DFT results

- H-terminated Si(111) with one H per top-layer Si atom, etch step (*Si)SiCl3 + HCl(g) → *SiH + SiCl4(g) (HCl breaking the last Si-Si back bond), 1.15 nm² cell: r²SCAN+rVV10 Si-Cl distance at the transition state (a bond that the reaction forms) 2.59 Å, Si-H distance at the transition state (a bond that the reaction forms) 1.86 Å, Cl-H distance at the transition state (a bond that the reaction breaks) 1.72 Å, Si-Si distance at the transition state (a bond that the reaction breaks) 2.75 Å, lower bound on the transition state's imaginary frequency 840 cm-1